Q: What does r²SCAN with HSE06 band edges give for N on the B site (N_B) in w-BN (in the growth that favours it most)?
A: The formation energy with Fermi level in mid gap is 9.08 eV.